DFT results

* rhombohedral Zr3N4 in R-3m: vdW-DF-cx (remark: doubtful: it includes the strain energy of another functional's geometry) ΔH_f -1.73 eV/atom
* TaTiMoRh in P4mm: SCAN D(E) averaged from about 0.2 eV below to about 0.2 eV above E_F 0.466 states/eV per atom, average v_F 3.303 10⁵ m/s
* Cd5ZnSe4Te2 in P3m1: PBEsol V/N 29.1 A^3/atom
* orthorhombic La2Pd2Sn in Immm: PET-OMat-S (machine-learned potential) V/N 24.8 A^3/atom
* trigonal Zr3SeTe5 in P3m1, +0.8% biaxial strain in the (0001) plane: rVV10 lowest zone-center optical phonon frequency (negative if imaginary) 20.63 cm⁻¹
* orthorhombic Nb3Ru6InGa2 in Immm: PET-OMAD-S (machine-learned potential) Voigt–Reuss–Hill shear modulus 112.3 GPa, aggregate Young's modulus Y (VRH) 289.1 GPa, maximum zone-centre phonon frequency ω_max of the modelled cell 249.7 cm⁻¹, mixing enthalpy with respect to Fm-3m NbRu2Ga and Fm-3m NbRu2In 6.176 meV atom⁻¹, ν_H 0.288, aggregate compressional wave velocity V_P 5.947 km s⁻¹
* GeSi3 in P2/m: Tersoff (force field) V/N 20.6 A^3/atom
* tetragonal RbCaH2F in P4/mmm: N12 C13 16.53 GPa, C33 110.8 GPa, C44 21.47 GPa, ν_H 0.207, aggregate compressional wave velocity V_P 4.775 km s⁻¹, aggregate shear-wave velocity V_S 2.901 km s⁻¹